First-principles data

Crystal & Space group & Case & Functional & Total carbon spin population [electrons] & Total chlorine spin population [electrons] & Total silicon spin population [electrons] \\
\hline
4H-carborundum & P63mc, #186 & (Cl_C–V_C) defect complex, polytype: 4H, charge: +2, electron spin: 1/2, sites: quasi-cubic C + quasi-cubic C, symmetry: ~C1 & PBEsol on HSE06 geometries & 0.37 & 0.00 & 0.63 \\